{"compound": "4H-carborundum", "system": "iron incorporated on the carbon sublattice, 4H polytype, quasi-cubic (k) C site, charge +2, 2 unpaired electrons, Fe relaxed off the site, no free-carrier scattering, averaged over directions", "method": "PBEsol (partly with r2SCAN force constants) + T-matrix and Boltzmann transport", "remark": "the same calculation in r2SCAN missed its lab check on dopants that give free carriers; the defect's scattering is probably a little low; leaves out scattering by the defect's spin or reorientation; may not be converged in the phonon mesh; from a small supercell, whose images affect the defect strongly; rough, as it relaxed to another structure than r2SCAN's; that move may be an artifact of one k-point; sensitive to a small gap between the defect's levels", "defect density required to reduce the lattice thermal conductivity by 10% at 300 K [cm^-3]": 1.3e+18, "defect density required to reduce the lattice thermal conductivity by 50% at 300 K [cm^-3]": 2.1e+19}
{"compound": "cubic diamond (carbon)", "system": "interstitial hydrogen atom, neutral, 1 unpaired electron", "method": "HSE06 (partly with r2SCAN force constants) + T-matrix and Boltzmann transport", "remark": "the same calculation in r2SCAN missed its lab check; leaves out scattering by the defect's spin or reorientation; from a small supercell, whose images affect the defect strongly", "defect density required to reduce the lattice thermal conductivity by 10% at 300 K [cm^-3]": 5.9e+18, "defect density required to reduce the lattice thermal conductivity by 50% at 300 K [cm^-3]": 1.1e+20}
{"compound": "aluminium nitride (AlN)", "system": "chromium incorporated on the aluminum sublattice, charge +1, 2 unpaired electrons, no free-carrier scattering, averaged over directions", "method": "r2SCAN + T-matrix and Boltzmann transport", "remark": "this method missed its lab check on dopants that give free carriers; the defect's scattering is probably a little low; leaves out scattering by the defect's spin or reorientation", "defect density required to reduce the lattice thermal conductivity by 10% at 300 K [cm^-3]": 1.2e+19, "defect density required to reduce the lattice thermal conductivity by 50% at 300 K [cm^-3]": 1.9e+20}
{"compound": "indium(III) phosphide (InP)", "system": "bismuth incorporated on the indium sublattice, neutral", "method": "PBEsol (partly with r2SCAN force constants) + T-matrix and Boltzmann transport", "remark": "the same calculation in r2SCAN missed its lab check; from a small supercell, whose images affect the defect strongly", "defect density required to reduce the lattice thermal conductivity by 10% at 300 K [cm^-3]": 8.4e+17, "defect density required to reduce the lattice thermal conductivity by 50% at 300 K [cm^-3]": 2.5e+19}
{"compound": "cubic BAs", "space_group": "F-43m", "system": "Cr on B's site, charge +1, 2 unpaired electrons, no free-carrier scattering", "method": "r2SCAN + T-matrix and Boltzmann transport", "remark": "this method missed its lab check on dopants that give free carriers; leaves out scattering by the defect's spin or reorientation", "defect density required to reduce the lattice thermal conductivity by 10% at 300 K [cm^-3]": 3.9e+17, "defect density required to reduce the lattice thermal conductivity by 50% at 300 K [cm^-3]": 4.2e+18}
{"compound": "ZnInGaO4", "space_group": "R3m", "system": "Ca on In's site, ordered model, charge -1, no free-carrier scattering, averaged over directions", "method": "r2SCAN + T-matrix and Boltzmann transport", "remark": "this method missed its lab check on dopants that give free carriers; the defect's scattering is probably a little low; the real, disordered material conducts heat much less well", "defect density required to reduce the lattice thermal conductivity by 10% at 300 K [cm^-3]": 1.5e+20}
{"compound": "alpha-gallia", "system": "silicon incorporated on the gallium sublattice, charge +1, no free-carrier scattering, averaged over directions", "method": "HSE06 (partly with r2SCAN force constants) + T-matrix and Boltzmann transport", "remark": "the same calculation in r2SCAN missed its lab check on dopants that give free carriers; the defect's scattering is probably a little low", "defect density required to reduce the lattice thermal conductivity by 10% at 300 K [cm^-3]": 1.9e+20}
{"compound": "zinc-blende GaAs", "space_group": "F-43m", "system": "Li on Ga's site, charge -2, no free-carrier scattering", "method": "HSE06 (partly with r2SCAN force constants) + T-matrix and Boltzmann transport", "remark": "the same calculation in r2SCAN missed its lab check on dopants that give free carriers; the defect's scattering is probably a little low; the change in the bonds probably reaches beyond the atoms calculated; from a small supercell, whose images affect the defect strongly", "defect density required to reduce the lattice thermal conductivity by 10% at 300 K [cm^-3]": 9.9e+18, "defect density required to reduce the lattice thermal conductivity by 50% at 300 K [cm^-3]": 1.3e+20}
{"compound": "c-boron nitride", "system": "zinc incorporated on the boron sublattice, charge -1, no free-carrier scattering", "method": "PBEsol (partly with r2SCAN force constants) + T-matrix and Boltzmann transport", "remark": "the same calculation in r2SCAN missed its lab check on dopants that give free carriers; the defect's scattering is probably a little low", "defect density required to reduce the lattice thermal conductivity by 10% at 300 K [cm^-3]": 3.2e+18, "defect density required to reduce the lattice thermal conductivity by 50% at 300 K [cm^-3]": 6.2e+19}
{"compound": "beta-trisilicon tetranitride", "system": "hydrogen incorporated on the nitrogen sublattice, 2c (on the threefold axis) N site, charge +2, no free-carrier scattering, averaged over directions", "method": "r2SCAN + T-matrix and Boltzmann transport", "remark": "this method missed its lab check on dopants that give free carriers; the defect's scattering is probably a little low; this method makes the pure crystal's conductivity far too high; a defect's relative effect may be much too large; rough, as a distortion around the defect is nearly unstable", "defect density required to reduce the lattice thermal conductivity by 10% at 300 K [cm^-3]": 6e+18, "defect density required to reduce the lattice thermal conductivity by 50% at 300 K [cm^-3]": 9.3e+19}
{"compound": "B3 aluminium phosphide", "system": "sulfur incorporated on the phosphorus sublattice, charge +1, no free-carrier scattering", "method": "HSE06 (partly with r2SCAN force constants) + T-matrix and Boltzmann transport", "remark": "the same calculation in r2SCAN missed its lab check on dopants that give free carriers; the defect's scattering is probably a little low", "defect density required to reduce the lattice thermal conductivity by 10% at 300 K [cm^-3]": 1.4e+20}
{"compound": "α-Al2O3", "space_group": "R-3c", "system": "P on O's site, charge -1, no free-carrier scattering, averaged over directions", "method": "r2SCAN + T-matrix and Boltzmann transport", "remark": "this method missed its lab check on dopants that give free carriers; the defect's scattering is probably a little low", "defect density required to reduce the lattice thermal conductivity by 10% at 300 K [cm^-3]": 2.6e+19, "defect density required to reduce the lattice thermal conductivity by 50% at 300 K [cm^-3]": 4.2e+20}
{"compound": "elemental silicon (Si)", "system": "interstitial iron atom, charge +1, 3 unpaired electrons, no free-carrier scattering", "method": "r2SCAN + T-matrix and Boltzmann transport", "remark": "this method missed its lab check on dopants that give free carriers; leaves out scattering by the defect's spin or reorientation; rough, as its electronic state depends on the k-points", "defect density required to reduce the lattice thermal conductivity by 10% at 300 K [cm^-3]": 5.9e+18, "defect density required to reduce the lattice thermal conductivity by 50% at 300 K [cm^-3]": 1.1e+20}